| Formula | Symmetry | Functional | Result |
|---|---|---|---|
| TiSc₃As₄ | Cmmm | r²SCAN | scandium 3d density of states at the Fermi energy per eV per scandium atom 0.27; titanium 3d density of states at the Fermi energy per eV per titanium atom 1.26; arsenic 4s density of states at the Fermi energy per eV per arsenic atom 0.003; arsenic 4p density of states at the Fermi energy per eV per arsenic atom 0.088 |
| InZrSc₃ | C2/m | r²SCAN | scandium 3d density of states at the Fermi energy per eV per scandium atom 0.70; zirconium 4d density of states at the Fermi energy per eV per zirconium atom 0.91; indium 5s density of states at the Fermi energy per eV per indium atom 0.024; indium 5p density of states at the Fermi energy per eV per indium atom 0.35 |
| Ti3NbSn2 | P-3m1 | r²SCAN | titanium 3d density of states at the Fermi energy per eV per titanium atom 0.83; niobium 4d density of states at the Fermi energy per eV per niobium atom 0.36; tin 5s density of states at the Fermi energy per eV per tin atom 0.019; tin 5p density of states at the Fermi energy per eV per tin atom 0.087 |
| K2CuCoF6 | P4/mmm | r2SCAN+U | copper 3d density of states at the Fermi energy per eV per copper atom 0.78; cobalt 3d density of states at the Fermi energy per eV per cobalt atom 0.009; fluorine 2p density of states at the Fermi energy per eV per fluorine atom 0.034 |
| Yb2In3Ga | P3m1 | r²SCAN | ytterbium 5d density of states at the Fermi energy per eV per ytterbium atom 0.20; ytterbium 4f density of states at the Fermi energy per eV per ytterbium atom 0.44; indium 5s density of states at the Fermi energy per eV per indium atom 0.011; indium 5p density of states at the Fermi energy per eV per indium atom 0.091; gallium 4s density of states at the Fermi energy per eV per gallium atom 0.022; gallium 4p density of states at the Fermi energy per eV per gallium atom 0.096 |
| ReN₂ | P2₁/c | r²SCAN | rhenium 5d density of states at the Fermi energy per eV per rhenium atom 0.051; nitrogen 2p density of states at the Fermi energy per eV per nitrogen atom 0.021 |
| Ir₂NiFe | I4̄m2 | r²SCAN | iron 3d density of states at the Fermi energy per eV per iron atom 0.52; nickel 3d density of states at the Fermi energy per eV per nickel atom 0.59; iridium 5d density of states at the Fermi energy per eV per iridium atom 0.85 |
| Zn₄Pd₃Rh | Pmmm | r²SCAN | rhodium 4d density of states at the Fermi energy per eV per rhodium atom 0.20; palladium 4d density of states at the Fermi energy per eV per palladium atom 0.093; zinc 3d density of states at the Fermi energy per eV per zinc atom 0.006 |